## Ge-doped rock-salt MgO (1 Ge replacing Mg, 1 Mg vacancy, 16 formula units), most stable ordering identified (I4/mmm), optimized at zero stress
DFT (PBEsol) results
remark: not checked against measurements
lowest non-acoustic phonon frequency at the gamma point (31-atom cell, LO-TO splitting omitted): 188 cm⁻¹
highest zone-centre optical phonon frequency in the 31-atom cell without LO-TO splitting: 623 cm⁻¹